Computed values

1. dangling O bond (O bonded to only one Si) near the amorphous SiO2/single-layer MoS2 interface, 0.5 Å from interface 1 on the amorphous SiO2 side: HSE06+D3(BJ) (remark: one site in one model; includes a wider rearrangement of the stack; this method missed its lab check) ε(+1/-1) − E_VBM (monolayer MoS2) 1.07 eV
2. a Mo vacancy near the interface of amorphous HfO2 on monolayer MoS2, 3.1 Å into the monolayer MoS2 from interface 2, at a site bonded to 6 S: HSE06+D3(BJ) (remark: one site in one model; a metastable level; the carrier is trapped on other atoms nearby; this method missed its lab check) ε(0/-1) − E_VBM (monolayer MoS2) 0.90 eV, (0/-1) transition level below the conduction band minimum of monolayer MoS2 1.22 eV, thermodynamic charge-state transition energy (0/-1) measured from the valence band top of amorphous HfO2 1.82 eV, conduction band minimum of amorphous HfO2 minus the (0/-1) charge transition level 3.74 eV
3. S vacancy with added Cl near the interface of amorphous Al2O3 on monolayer MoS2, distance to interface 1 = 1.5 Å, in 1L-MoS2: HSE06+D3(BJ) (remark: one site in one model; one charge is only metastable; a broken-symmetry spin state; this method missed its lab check) ε(-1/-2) − E_VBM (monolayer MoS2) 2.46 eV
4. S vacancy with added F near the interface of h-BN on monolayer MoS2, distance to interface 1 = 1.5 Å, in 1L-MoS2: HISS (remark: one site in one model; one charge is only metastable; includes a wider rearrangement of the stack; the same calculation in HSE06 missed its lab check) ε(0/-1) − E_VBM (monolayer MoS2) 2.21 eV